Q: What does transition-state theory on rev-vdW-DF2//r2SCAN+rVV10 give for the reaction O-Mg(C5H5)* + N2H4 → O-Mg(NHNH2)* + CpH (co-reactant's ligand exchange; following O-H* + MgCp2 → O-Mg(C5H5)* + CpH; the grafted Mg is bonded to one O and one OH of the surface) on low-cristobalite SiO2(101) carrying 4.9 single (Q³) SiOH groups per 100 Å² (1.63 nm² surface cell) (remark: r2SCAN+rVV10 missed its lab check on barriers; a lower path may exist; the products lie above the transition state)?
A: The log10 of the rate constant of crossing the barrier in s⁻¹ (from the adsorbed state, 400 °C) is 5.9.

Task: estimate the transition-state theory on HSE06-D3(BJ)//r2SCAN+rVV10 with a CCSD(T) cluster correction result for the etch step (*Ge)GeH3 + HF(g) + H2O(g) → *GeH + GeH3F(g) + H2O(g) (HF breaking the last Ge-Ge back bond, with H2O as the proton's relay) on slab of Ge(111) whose top-layer atoms are each capped with one H (1.25 nm² supercell) (remark: r2SCAN+rVV10 missed its lab check on barriers).
Answer: log10 of the rate constant of crossing the barrier in s⁻¹ (from the adsorbed state, 25 °C) -21.1, log10 of the rate constant of crossing the barrier in s⁻¹ (from the adsorbed state, 250 °C) -7.8 and log10 of the rate constant of crossing the barrier in s⁻¹ (from the adsorbed state, 600 °C) -0.8